Formula & System & Functional & Remark & Arrhenius-form activation energy for release of the gaseous product from the surface at 250 °C [eV] & log10(k$_{des}$/s⁻¹) of the gaseous product at 250 °C \\
\hline
a-HfO$_{2}$ slab with 6.7 surface OH per nm² & reaction OH* + tBuCOOH → O2CtBu* + H2O (tBuCOOH = pivalic acid), 1.19 nm² supercell, gas pressure 10 Pa & transition-state theory on rev-vdW-DF2//r2SCAN+rVV10 & not checked against measurements; an upper limit; one patch of a glass that a learned potential made; other bonds change too; with estimated vibrations & 0.98 & 6.6 \\